- Li2CuAlP2 in P-4m2: r2SCAN+rVV10 mass per unit volume 3.13 g/cm3, energy relative to competing phases 45 meV/atom, cohesive energy E_c 3.66 eV/atom
- RhO(OH) in R3m: r2SCAN+rVV10 mass per unit volume 6.15 g/cm3, energy relative to competing phases 63 meV/atom, cohesive energy E_c 4.47 eV/atom
- Pd2S3Br in C2/m: r2SCAN+rVV10 mass per unit volume 5.22 g/cm3, energy relative to competing phases 25 meV/atom, cohesive energy E_c 3.60 eV/atom
- Ni2VGa in Fm-3m: r2SCAN+rVV10 mass per unit volume 8.43 g/cm3, energy relative to competing phases 12 meV/atom, cohesive energy E_c 4.76 eV/atom, total DOS at the Fermi energy 0.71 per eV per atom
- Ag3CuF6 in P2_1/c: r2SCAN meta-GGA mass per unit volume 6.21 g/cm3, energy relative to competing phases -19 meV/atom, cohesive energy E_c 3.22 eV/atom
- Li3AuO3 in P4_2/mnm: r2SCAN meta-GGA mass per unit volume 5.98 g/cm3, energy relative to competing phases -22 meV/atom, cohesive energy E_c 3.89 eV/atom; vs expt.: density = 5.93 g/cm³ (powder, from unit cell)
- Sm2MoSiO8 in I-4: r2SCAN meta-GGA mass per unit volume 6.23 g/cm3
- MgCN2 in R-3m: r2SCAN+rVV10 mass per unit volume 2.48 g/cm3, energy relative to competing phases -324 meV/atom, cohesive energy E_c 5.57 eV/atom